First-principles data

Compound & Functional & Shortest distance across [Å] & Interface dipole [eV] \\
\hline
Cu$_{2}$O (110) [Pn$\bar{3}$m] covered by Pd (100) [Fm$\bar{3}$m] & r²SCAN+rVV10 & 2.23 & 0.646 \\